crystal & symmetry & system & functional & remark & result \\
\hline
free-standing (0001) film of 4 cation layers cut from hexagonal (P-3m1) La2O3 & - & hkl for a 3.9 × 3.9 × 6.1 Å cell, ε_biax = +2%, bare & r2SCAN+rVV10 & not checked against measurements & surface energy (mean of both faces, relative to the equally strained crystal) 1.05 J/m²; energy relative to the bulk hexagonal (P-3m1) phase without strain 479.2 meV per cation; energy of the equally strained crystal that it was cut from relative to the bulk hexagonal (P-3m1) phase without strain 22.0 meV per cation; magnitude of the difference between its faces' vacuum levels 0.00 eV \\
hydroxylated (-111) face of monoclinic-phase HfO2 bearing 2.3 terminal and 2.3 bridging OH groups per square nanometer & - & surface O atom (bonded to H and Hf, and to Hf of the adsorbate; donating an H bond to Br; 0.1 Å above the adsorbate-free surface's top heavy atom) beside reacted HfBr4 (split into Br3Hf (on Hf and O) and Br (on Hf)), surface coverage 0.76 nm⁻² & r2SCAN ΔSCF on r2SCAN+rVV10 geometries & its lab check passed, but had no case like this; other products may be lower & core-level O 1s binding energy (from the vacuum level of the adsorbate-free surface, calibrated to one measured line) 536.66 eV; core-level O 1s binding-energy shift (relative to the substrate's own line) 1.46 eV; initial-state part of the O 1s shift (relative to the substrate's own line) 0.84 eV; final-state (screening) part of the O 1s shift (relative to the substrate's own line) 0.62 eV \\
an isolated pair of neutral F and Ga atoms & - & lowest electronic state found, head-on collision, by centre-of-mass energy & scalar-relativistic Hartree-Fock & not checked against measurements & distance of closest approach (at 1 eV) 1.338 Å; distance of closest approach (at 3 eV) 1.292 Å; distance of closest approach (at 10 eV) 1.187 Å; distance of closest approach (at 30 eV) 1.037 Å; distance of closest approach (at 100 eV) 0.827 Å; distance of closest approach (at 300 eV) 0.605 Å \\
hydroxylated α-cristobalite SiO2(101) (single silanols, 4.9 OH/nm²) & - & Si atom (in F2Si; bonded to 2 F, and to O and Si of the surface) of reacted SiF2 (turned into F2HOSi (with OH from the slab, on Si)), surface coverage 0.61 nm⁻² & r2SCAN ΔSCF on r2SCAN+rVV10 geometries & not checked against measurements; other products may be lower & core-level Si 2p3/2 binding-energy shift (relative to Si bonded to 2 F in gaseous SiF2) -1.61 eV; initial-state part of the Si 2p3/2 shift (relative to Si bonded to 2 F in gaseous SiF2) 0.09 eV; final-state (screening) part of the Si 2p3/2 shift (relative to Si bonded to 2 F in gaseous SiF2) -1.70 eV \\
a-Al2O3 with an OH site density of 7.2 sites/nm² & - & bis(tert-butylimido)bis(dimethylamido)molybdenum adsorbed on a full inhibitor layer of bis(dimethylamino)dimethylsilane (bound by SiMe2(NMe2)2 + H* → SiC4H12N* + C2H7N; 1.8 per nm²), less one molecule per cell,, slab cell with a surface area of 1.11 nm² & transition-state theory on r2SCAN+rVV10 & not checked against measurements; crowded by its periodic images; it binds more strongly between the inhibitors; one patch of a glass that a learned potential made; rates may be too high at low temperature; the slab has a lower form; with estimated vibrations & Arrhenius activation energy of molecular desorption (250 °C) 1.14 eV; log10 of the prefactor of molecular desorption in s⁻¹ (250 °C) 19.7; log10 of the rate constant of molecular desorption in s⁻¹ (150 °C) 6.1; log10 of the rate constant of molecular desorption in s⁻¹ (250 °C) 8.7; log10 of the rate constant of molecular desorption in s⁻¹ (350 °C) 10.5 \\
zinc-blende InP & F-43m, cubic & P vacancy paired with an interstitial H atom (V_{P}–H_{i}), charge +2, atom: In with 1 H at 1.86 Å and 3 P at 2.56 Å, 1.9 Å from the defect & HSE06 ΔSCF on r2SCAN geometries & such values missed their lab check, which had only other elements; one k-point can split like atoms by about 0.3 eV & core-level In 3d binding-energy shift (relative to the perfect crystal) 0.55 eV \\
amorphous In-Ga-Zn oxide (In:Ga:Zn = 2:1:2) & - & O atom (neighbours In at 2.05 Å (which has 5 O), In at 2.08 Å (5 O), In at 2.15 Å (6 O)), defect-free, quenched sample 3, 1 eV broadening, energy scale calibrated to ZnO's measured peak & r2SCAN with a full core hole & such values missed their lab check; a learned potential made the glass & onset of the O K-edge absorption (where the cross-section reaches 0.25 Mb) 531.06 eV; centroid of the O K-edge absorption (over 528 to 548 eV) 538.09 eV; peak energy of the O K-edge absorption (1st of 3 peaks) 532.7 eV; peak energy of the O K-edge absorption (2nd of 3 peaks) 537.4 eV; peak energy of the O K-edge absorption (3rd of 3 peaks) 541.2 eV \\
a free-standing (111) film of 5 cation layers cut from polar orthorhombic (Pca21) Hf0.5Zr0.5O2 & - & polar axis c, Hf and Zr in alternate planes, at -1.5% biaxial strain, with 1 × (OH⁻ added on the positive face and H⁺ added on the negative face) per 44 Å² cell & r2SCAN+rVV10 & not checked against measurements & mean cation Bader charge in cation layer 1 (counted from the polarization's positive face) 2.65 e; mean cation Bader charge in cation layer 2 (counted from the polarization's positive face) 2.67 e; mean cation Bader charge in cation layer 3 (counted from the polarization's positive face) 2.67 e; mean cation Bader charge in cation layer 4 (counted from the polarization's positive face) 2.67 e; mean cation Bader charge in cation layer 5 (counted from the polarization's positive face) 2.64 e \\
ZnInGaO4 & R3m, rhombohedral & Al atom occupying a Zn lattice site (AlZn), at the chemical-potential limit giving the lowest formation energy, Δμ(Al) = -3.89 eV, Δμ(Zn) = -0.21 eV (elemental references) & r2SCAN with HSE06 band edges + a hydrogenic model with r2SCAN's band mass & not checked against measurements & formation energy with Fermi level at valence band top (charge 0) 0.26 eV \\
single Cu adatom at an Al-substituted A-type step of Cu(111), with every second edge atom replaced by Al & - & - & r2SCAN+rVV10 & the added element's arrangement is assumed & energy at the step's foot relative to the terrace -0.765 eV \\
CH3N(CH3)CH2C(CH3)O on the mixed nickel/silicon-terminated NiSi (111) surface & - & - & optB88-vdW//rev-vdW-DF2 & the same calculation in rev-vdW-DF2 missed its lab check on binding energies & harmonic free energy of adsorption at 10 Pa (200 °C) -1.10 eV; harmonic free energy of adsorption at 10 Pa (300 °C) -0.76 eV; harmonic free energy of adsorption at 10 Pa (400 °C) -0.42 eV \\
Σ75 (7-51)[11-2] symmetric tilt grain boundary in fcc Ag & - & - & RPBE & the same calculation in r2SCAN missed its lab check; a lower structure may exist & grain boundary energy 0.328 J/m² \\